Simulation summary

When Ti3Ta2Nb2N7 (space group #160) is calculated with PET-OMAD-S (machine-learned potential), the Hill-averaged shear modulus GH is 132.1 GPa, the Young's modulus (Voigt–Reuss–Hill average) is 343.3 GPa, the second-order elastic constant C11 is 450.6 GPa, the second-order elastic constant C12 is 149.6 GPa, the second-order elastic constant C13 is 243.0 GPa and the second-order elastic constant C33 is 391.6 GPa.